With LDA, we obtain for K2Ba2Hg2BiSb (space group P-4m2, #115) (remark: doubtful: it includes the strain energy of another functional's geometry) a mixing energy relative to KBaHgBi and KBaHgSb in the F-43m structure of 0.081 meV atom⁻¹.
Calculations on neutral interstitial H in Nb2IrSi2 (space group C2/m, #12) (30-atom cell, μi = μi(pure element)) with r2SCAN+SOC yield a formation energy of 0.14 eV.